* germanium selenide (space group P6_3/mmc), at a pressure of 0.5 GPa: r²SCAN calculated band gap 0.00 eV [experimental value: GeSe (orthorhombic, Pnma) at ambient pressure: band gap = 1.16 eV]
* Mn6CN2 (space group P-31m): PBEsol (remark: without LO-TO splitting) highest zone-center phonon frequency 664 cm⁻¹
* NiCo2Ru (space group Cm): rSCAN (remark: doubtful: it includes the strain energy of another functional's geometry) formation energy 0.15 eV per atom
* Co5NiGe3 (space group P6_3/mcm): LDA net magnetic moment 0.11 μB per atom
* Cd2PbRb2Se4 (space group C2/m), at a pressure of 6 GPa: TASK onset of strong absorption (10 per μm) 3.703 eV, reflectance at 589 nm 18.18 %, refractive index at 589 nm 2.486, extinction coefficient at 589 nm 0.000, refractive index at 193 nm 1.817, extinction coefficient at 193 nm 1.615
* PdCoSi4 (space group R-3m): r²SCAN density of states within about 0.2 eV of the Fermi level 0.170 states/eV per atom
* SnBiPS6 (space group R3), biaxially strained by +3% in the (0001) plane: rev-vdW-DF2 volume 22.4 Å³ per atom
* CsBH2F2 (space group P-4m2), Pmm2 ordered phase, 0% dissimilar pairs: HSE06 density 2.746 g/cm³, mean distance to the nearest neighbour 1.630 Å, lattice constant a 5.402 Å, lattice constant c 7.614 Å
* SbGa3Se4Te2 (space group Cm), uniaxial [100] strain of +1.6%, laterally clamped: PET-MAD-S 1.6 (machine-learned potential) energy relative to the unstrained cell 1.154 meV/atom, uniaxial stress, positive in tension 0.728 GPa
* ilmenite cadmium metastannate, +2.4% [1-100] uniaxial strain: r²SCAN calculated smallest direct gap 1.798 eV [experimental value: unstrained CdSnO3 (ilmenite, R-3): band gap = 3.07 eV]
* AlW5N6 (space group P3m1): MACE-MPA-0 (machine-learned potential) volume 11.6 Å³ per atom
* nitronium nitrate (dinitrogen pentoxide) (space group P6_3/mmc), at a pressure of 1 GPa: GW (G₀W₀@HSE06) calculated band gap 6.06 eV
* Cr2Rh3 (space group I4/mmm): MACE-MPA-0 (machine-learned potential) bulk modulus 198 GPa
* ordered PbS0.5Te0.5 (space group I-42d): GLLB-SC calculated smallest direct gap 1.532 eV
* MoS3 (space group Pnma): rev-vdW-DF2 hole mass (harmonic mean over directions) 0.932 m_e
* Sn4Rh (space group P3_121), at a pressure of 0.5 GPa: HSE06 calculated band gap 0.00 eV
* Sr3Ga (space group P4/mmm): HSE12s volume 42.7 Å³ per atom
* USbBi (space group P4/nmm), biaxially strained by +1.2% in the (001) plane: HISS calculated band gap 0.00 eV
* AlLa2Te (space group R-3m): HSE06 volume 33.2 Å³ per atom
* MoCr4In (space group F-43m), on the lattice of MoCr4Al: PET-OMat-S (machine-learned potential) longitudinal speed of sound in a polycrystal 6.746 km/s, transverse speed of sound in a polycrystal 3.449 km/s, elastic Debye temperature 490.4 K
* BiCr2Te6 (space group P-31m), magnetic moments reversed on every other (0001) plane: HSE06 largest spin moment on one atom 3.347 μB
* YPb2SbO6 (space group Fm-3m), lattice parameters set to Ba2YSbO6 values: DD-RSH-CAM calculated smallest direct gap 4.292 eV, median energy of the optical transitions 7.921 eV
* WZ gallium arsenide, biaxially strained by -1.5% in the (11-20) plane: MS2 mean electron effective mass 0.15 electron masses [experimental value: unstrained GaAs (zincblende, F-43m): electron mass = 0.068 m_e (300 K)]
* HgIn4P4Se (space group R3m): LDA (remark: doubtful: it includes the strain energy of another functional's geometry) formation energy -0.21 eV per atom